{"formula": "NiAuAs4", "sg": "P21/c", "xc": "DFT (r2SCAN)", "quadrupole coupling size (Au) [MHz]": 38.9, "highest NQR line (Au) [MHz]": 19.8}
{"formula": "fergusonite LaNbO4", "sg": "C2/c", "case": "O self-interstitial, in the growth that favours it most", "xc": "r²SCAN with HSE06 band edges", "remark": "further charges may be stable", "formation energy with Fermi level at valence band top (charge +2) [eV]": 0.11}
{"formula": "orthorhombic gadolinium osmium boride GdOsB4", "sg": "Pbam", "case": "osmium-189 Mössbauer spectra", "xc": "DFT (r2SCAN)", "isomer shift against a source of ¹⁸⁹Ir (Os) [mm/s]": 0.10, "quadrupole coupling (Os) [mm/s]": 5.31, "field gradient Vzz (Os) [×10²¹ V/m²]": 7.46, "field gradient's asymmetry (Os)": 0.41}
{"formula": "orthorhombic ZrTiCo intermetallic", "sg": "Imma", "xc": "r²SCAN with spin–orbit coupling", "magnetic anisotropy constant [MJ/m³]": 0.011, "magnetic anisotropy energy [meV per magnetic atom]": 0.0033}